{"compound": "Mg₄Sc₃Ag", "space_group": "P4/mmm, tetragonal", "method": "HSE06", "electronic density of states near the Fermi level (within about 0.2 eV) [states/eV per atom]": 0.651}